Computed values

Compound & Symmetry & Case & Theory & Remark & Result \\
\hline
orthorhombic HfAu3 & Pmmn, orthorhombic & cell chosen so that a < b & HSE06 hybrid DFT & not checked against measurements & ballistic-limit conductance per cross-sectional area, current crossing the (111) plane 0.493 ×10¹⁵ S/m²; average Sharvin conductance per unit area over all plane orientations 0.513 ×10¹⁵ S/m² \\
orthorhombic Sc3OsC4 & Immm, orthorhombic & - & LAK & not checked against measurements; the lattice has imaginary phonons at 295 K in one or more functionals & ballistic-limit conductance per cross-sectional area, current crossing the (001) plane 0.156 ×10¹⁵ S/m²; ballistic-limit conductance per cross-sectional area, current crossing the (100) plane 0.293 ×10¹⁵ S/m²; ballistic-limit conductance per cross-sectional area, current crossing the (010) plane 0.652 ×10¹⁵ S/m²; ballistic-limit conductance per cross-sectional area, current crossing the (110) plane 0.454 ×10¹⁵ S/m²; ballistic-limit conductance per cross-sectional area, current crossing the (101) plane 0.287 ×10¹⁵ S/m²; ballistic-limit conductance per cross-sectional area, current crossing the (011) plane 0.617 ×10¹⁵ S/m² \\
Pd3Be & Cmcm & - & DFT (PBEsol) & not checked against measurements & ballistic-limit conductance per cross-sectional area, current crossing the (111) plane 0.721 ×10¹⁵ S/m²; average Sharvin conductance per unit area over all plane orientations 0.633 ×10¹⁵ S/m² \\
Ni3Sn4 & C2/m & - & TASK & not checked against measurements & ballistic-limit conductance per cross-sectional area, current crossing the (111) plane 0.568 ×10¹⁵ S/m²; average Sharvin conductance per unit area over all plane orientations 0.526 ×10¹⁵ S/m² \\
tetragonal WB & - & - & TASK & not checked against measurements & ballistic-limit conductance per cross-sectional area, current crossing the (001) plane 0.564 ×10¹⁵ S/m²; ballistic-limit conductance per cross-sectional area, current crossing the (100) plane 0.776 ×10¹⁵ S/m²; ballistic-limit conductance per cross-sectional area, current crossing the (110) plane 0.750 ×10¹⁵ S/m²; ballistic-limit conductance per cross-sectional area, current crossing the (101) plane 0.771 ×10¹⁵ S/m²; ballistic-limit conductance per cross-sectional area, current crossing the (111) plane 0.749 ×10¹⁵ S/m²; average Sharvin conductance per unit area over all plane orientations 0.711 ×10¹⁵ S/m² \\
LuAlSi & Cmcm & - & r2SCAN meta-GGA & not checked against measurements & ballistic-limit conductance per cross-sectional area, current crossing the (001) plane 0.372 ×10¹⁵ S/m²; ballistic-limit conductance per cross-sectional area, current crossing the (100) plane 0.528 ×10¹⁵ S/m²; ballistic-limit conductance per cross-sectional area, current crossing the (010) plane 0.288 ×10¹⁵ S/m²; ballistic-limit conductance per cross-sectional area, current crossing the (110) plane 0.501 ×10¹⁵ S/m²; ballistic-limit conductance per cross-sectional area, current crossing the (101) plane 0.472 ×10¹⁵ S/m²; ballistic-limit conductance per cross-sectional area, current crossing the (011) plane 0.365 ×10¹⁵ S/m² \\
orthorhombic YCoGe2 & Cmcm, orthorhombic & - & TASK & not checked against measurements & ballistic-limit conductance per cross-sectional area, current crossing the (001) plane 0.701 ×10¹⁵ S/m²; ballistic-limit conductance per cross-sectional area, current crossing the (100) plane 0.597 ×10¹⁵ S/m²; ballistic-limit conductance per cross-sectional area, current crossing the (010) plane 0.305 ×10¹⁵ S/m²; ballistic-limit conductance per cross-sectional area, current crossing the (110) plane 0.586 ×10¹⁵ S/m²; ballistic-limit conductance per cross-sectional area, current crossing the (101) plane 0.661 ×10¹⁵ S/m²; ballistic-limit conductance per cross-sectional area, current crossing the (011) plane 0.686 ×10¹⁵ S/m² \\
orthorhombic MoCo2B4 & Immm, orthorhombic & - & LAK & not checked against measurements & ballistic-limit conductance per cross-sectional area, current crossing the (111) plane 0.573 ×10¹⁵ S/m²; average Sharvin conductance per unit area over all plane orientations 0.511 ×10¹⁵ S/m² \\